r2SCAN predicts that the point defect Au_La in rhombohedral perovskite LaAlO₃ has a net atomic charge of Au from Bader analysis, defect charge state 0 of 1.12 e, a net atomic charge of Au from Bader analysis, defect charge state -2 of 0.52 e, a net atomic charge of Au from Bader analysis, defect charge state -3 of -0.04 e and a net atomic charge of Au from Bader analysis, defect charge state -4 of -0.58 e.